First-principles data

Calculations on a neutral gallium-on-silicon antisite in Ba$_{2}$Ga$_{3}$Si [No. 69] (24-atom supercell) with DFT-HSE06 yield a density of states within about 0.4 eV of the Fermi energy of 0.387 states/eV per atom. With DFT-r2SCAN, we obtain for the (100) surface plane of Sc$_{2}$MnGe$_{2}$ [No. 127] (9.8-Å-thick slab) (remark: not the ground state) a surface energy σ of 1.64 J m⁻². With DFT-PBEsol, we obtain for an iridium-on-manganese substitution in L21 MnCo$_{2}$Si (1 out of 8) a total spin moment m$_{s}$ of the cell of 38 μB and a largest local spin magnetic moment μ$_{spin}$ of 2.948 μB. With mBEEF, we obtain for LuCr4Al8 [I4/mmm] (remark: doubtful) a largest local spin magnetic moment μ$_{spin}$ of 1.102 μB.